Computed values

HSE06 gives CoPd<sub>2</sub>Sb<sub>8</sub> (P-1) a density of states within about 0.4 eV of the Fermi energy of 0.335 states/eV per atom.

HISS gives a neutral zinc-on-gallium antisite (Zn<sub>Ga</sub>) (site 3 of 3) in Ba<sub>2</sub>ZnGa<sub>4</sub>Ge<sub>3</sub> (P-4m2) (30-atom cell) a density of states within about 0.4 eV of the Fermi energy of 0.236 states/eV per atom.